{"compound": "BiAsTe3", "space_group": "P21/m", "method": "DFT (PBEsol)", "bulk modulus [GPa]": 28}
{"compound": "Ba4 Bi5 Pb2", "space_group": "P2/m, monoclinic", "method": "DFT (PBEsol)", "bulk modulus [GPa]": 34}
{"compound": "Co1 Pt3 Se6", "space_group": "R-3, rhombohedral", "method": "DFT (PBEsol)", "bulk modulus [GPa]": 62}
{"compound": "Cu2 Hf2 Pd1", "space_group": "P4/mbm, tetragonal", "method": "SevenNet-l3i5 (machine-learned potential)", "remark": "doubtful: it relaxed to a cell whose proportions differ from the given one's by over 8%", "bulk modulus [GPa]": 160}
{"compound": "Au1 La3 S6", "space_group": "P-1, triclinic", "method": "SevenNet-0 (machine-learned potential)", "bulk modulus [GPa]": 47}
{"compound": "Cd1 Te3 Zn2", "space_group": "Imm2, orthorhombic", "method": "bond-order (force field)", "bulk modulus [GPa]": 49}
{"compound": "S2 Te2 Y3", "space_group": "C2/m, monoclinic", "method": "DFT (PBEsol)", "bulk modulus [GPa]": 56}
{"compound": "Ga1 V1 Zn2", "space_group": "P4/mmm, tetragonal", "method": "hybrid DFT (HSE06)", "bulk modulus [GPa]": 128}
{"compound": "ScBiSb2Se6", "space_group": "Cm", "method": "MACE-MPA-0+D3(BJ) (machine-learned potential)", "bulk modulus [GPa]": 35}
{"compound": "Ge1 Pt1 Te1", "space_group": "Pca21, orthorhombic", "method": "DFT (PBEsol)", "bulk modulus [GPa]": 125}
{"compound": "Al6 Sc2 Zr1", "space_group": "P6/mmm, hexagonal", "method": "PET-MAD-S 1.6 (machine-learned potential)", "bulk modulus [GPa]": 88}
{"compound": "Cr2 N5 Zr3", "space_group": "C2/m, monoclinic", "method": "DFT (PBEsol)", "bulk modulus [GPa]": 255}
{"compound": "Ni1 Pt1 Ti4", "space_group": "P4/mmm, tetragonal", "method": "DFT (r2SCAN)", "bulk modulus [GPa]": 161}
{"compound": "Al1 Au1 Ti1", "space_group": "P-6m2, hexagonal", "method": "EAM (force field)", "remark": "doubtful: it relaxed to a cell whose proportions differ from the given one's by over 8%", "bulk modulus [GPa]": 101}
{"compound": "Al1 Pt2 Y1", "space_group": "P63/mmc, hexagonal", "method": "DFT (PBEsol)", "bulk modulus [GPa]": 143}
{"compound": "H1 I2 Y1", "space_group": "R3m, rhombohedral", "method": "HSE06+D3(BJ)", "bulk modulus [GPa]": 32}
{"compound": "P2 S3 Sb1 Y6", "space_group": "C2/m, monoclinic", "method": "MACE-MPA-0 (machine-learned potential)", "bulk modulus [GPa]": 76}
{"compound": "W4S6TeSe", "space_group": "Pm", "method": "GFN1-xTB (tight binding)", "remark": "doubtful: it relaxed to a cell whose proportions differ from the given one's by over 8%", "bulk modulus [GPa]": 69}
{"compound": "Al1 Mo1 V2", "space_group": "Ama2, orthorhombic", "method": "PET-OMAD-S (machine-learned potential)", "bulk modulus [GPa]": 176}
{"compound": "Al1 Ce1 Ni1 Si3", "space_group": "Cmcm, orthorhombic", "method": "PET-OMat-S (machine-learned potential)", "remark": "doubtful: it relaxed to a cell whose proportions differ from the given one's by over 8%", "bulk modulus [GPa]": 98}
{"compound": "Al1 Ga2 Se3", "space_group": "P-1, triclinic", "method": "r2SCAN+D3(BJ)", "bulk modulus [GPa]": 31}
{"compound": "Zr8Sn", "space_group": "I4/mmm", "method": "DFT (PBEsol)", "bulk modulus [GPa]": 103}
{"compound": "VInO3", "space_group": "R3c", "method": "MACE-MPA-0 (machine-learned potential)", "bulk modulus [GPa]": 180}
{"compound": "Cl1 I1 Zr1", "space_group": "C2/m, monoclinic", "method": "MACE-MPA-0+D3(BJ) (machine-learned potential)", "bulk modulus [GPa]": 31}